First-principles data

Calculations on Ta(110) with one top-layer Ta atom replaced by Si with rev-vdW-DF2 yield a height h of Si above the top atoms of the bare surface of -0.19 Å, a deviation of the silicon atom from the regular lattice position of 0.19 Å, a closest silicon–tantalum contact distance of 2.70 Å, a Bader charge on Si of -0.92 e and a largest host-lattice atomic displacement u_max of 0.06 Å.